First-principles data

formula; space group; system; method; remark; result
Sc7CoBr12; R-3, No. 148; Se_Br (site 1 of 2), dopant: Se, 4.17%; r2SCAN meta-GGA; -; "total spin magnetic moment of the cell 1 Bohr magnetons; max. atomic spin moment m_s 0.256 Bohr magnetons"
Sc3Ir2Cu; Cmmm; neutral Ir vacancy, 24-atom cell, from the pure elements; HSE06 hybrid DFT; doubtful: it includes the strain energy of another functional's geometry; defect formation enthalpy ΔH_f 2.54 eV